Simulation summary

compound & space group & system & functional & result \\
\hline
Sr3Au2Rh2Ge4 & C2/m & Ir substituting for Rh, 1 in 6 & r2SCAN+SOC & average DOS within approximately ±0.4 eV of the Fermi level 0.416 states/eV per atom \\
Hf3Ru4Fe & P4/mmm & neutral Ru-on-Hf antisite (8-fold site), 32-atom cell & v2-sregTM & average DOS within approximately ±0.4 eV of the Fermi level 0.523 states/eV per atom; spin polarisation near the Fermi level 3.46 %; net spin magnetization integrated over the cell 17.81 Bohr magnetons; maximum local spin moment 3.275 Bohr magnetons \\
Hf$_{2}$NiGeSi & C2/m & - & AM05 & average DOS within approximately ±0.4 eV of the Fermi level 0.488 states/eV per atom \\
PtSbAs & P21/c & - & TM & average DOS within approximately ±0.4 eV of the Fermi level 0.212 states/eV per atom \\
V-Ru compound V$_{15}$Ru & Pm$\bar{3}$m & neutral vanadium vacancy defect ($\mathrm{Va_{V}}$) (site 4 of 4), supercell size: 32 atoms & vdW-DF2 & average DOS within approximately ±0.4 eV of the Fermi level 1.411 states/eV per atom \\
Pt-Cu compound Pt$_{2}$Cu$_{3}$ & P4$_{2}$/m & substitutional gold on the platinum site ($\mathrm{Au_{Pt}}$), 1 out of 12 & OFR2 & average DOS within approximately ±0.4 eV of the Fermi level 0.579 states/eV per atom \\
Zn & R$\bar{3}$m & - & HISS & average DOS within approximately ±0.4 eV of the Fermi level 0.201 states/eV per atom \\
Hf$_{2}$RuSi$_{2}$ (hafnium ruthenium silicide) & C2/m & substitutional manganese on the ruthenium site ($\mathrm{Mn_{Ru}}$), 1 out of 6 & AM05 & average DOS within approximately ±0.4 eV of the Fermi level 0.506 states/eV per atom \\
Fe-Co-Ga compound FeCo$_{6}$Ga$_{3}$ & P2$_{1}$/m & - & vdW-DF-cx & average DOS within approximately ±0.4 eV of the Fermi level 0.894 states/eV per atom; spin polarisation near the Fermi level -43.42 %; maximum local spin moment 2.717 Bohr magnetons \\
Y-Rh-Ga compound Y$_{2}$RhGa$_{6}$ & P$\bar{3}$ & neutral rhodium on the gallium site ($\mathrm{Rh_{Ga}}$), supercell size: 27 atoms & HSEsol & average DOS within approximately ±0.4 eV of the Fermi level 0.409 states/eV per atom \\
Nb-W-Mo compound NbW$_{6}$Mo$_{5}$ & Immm & - & r2SCAN & average DOS within approximately ±0.4 eV of the Fermi level 0.450 states/eV per atom \\
MnGa4 & R-3m & Hg substituting for Ga, 1 in 24 & PBEsol & average DOS within approximately ±0.4 eV of the Fermi level 0.372 states/eV per atom; net spin magnetization integrated over the cell 0.000 Bohr magnetons; maximum local spin moment 1.013 Bohr magnetons \\
CaPdNi$_{3}$B (calcium palladium nickel boride) & P6/mmm & substitutional carbon on the boron site ($\mathrm{C_{B}}$), 1 out of 6 & r2SCAN+rVV10+SOC & average DOS within approximately ±0.4 eV of the Fermi level 0.510 states/eV per atom \\
HfZrCS & R3m & neutral hafnium vacancy defect ($\mathrm{Vac_{Hf}}$), supercell size: 28 atoms & PBEsol & average DOS within approximately ±0.4 eV of the Fermi level 0.332 states/eV per atom \\
Ni-Ag-Al compound NiAg$_{2}$Al$_{4}$ & I4mm & neutral nickel on the silver site ($\mathrm{Ni_{Ag}}$) (site 2 of 2), supercell size: 35 atoms & MGGAC & average DOS within approximately ±0.4 eV of the Fermi level 0.364 states/eV per atom \\
C15 ScIr$_{2}$ & - & - & PBEsol & average DOS within approximately ±0.4 eV of the Fermi level 0.789 states/eV per atom \\